Calculated properties

We ran DFT (PBE) on PdCo3Ni3AgIn4 [Pm] and found that its average nearest-neighbor distance around Ni (CN = 10) is 2.610 Å and its average nearest-neighbor distance around Co (CN = 10) is 2.624 Å.
When AlNi [C2/m, #12] is calculated with DFT (PBE), the average nearest-neighbor distance around Ni (CN = 10) is 2.515 Å.
We ran DFT (PBE) on Ni3Pt5GeSi7 [Pm] and found that its average nearest-neighbor distance around Ni (CN = 10) is 2.608 Å and its average nearest-neighbor distance around Pt (CN = 10) is 2.654 Å.
We ran DFT (PBEsol) on Pt$_6$NiPdSi$_8$ [Cm, #8] and found that its average nearest-neighbor distance around Ni (CN = 10) is 2.589 Å and its average nearest-neighbor distance around Pd (CN = 10) is 2.641 Å.
We ran DFT (PBEsol) on Ir4Ni4Ge3Si5 [Pm] and found that its average nearest-neighbor distance around Ni (CN = 10) is 2.563 Å.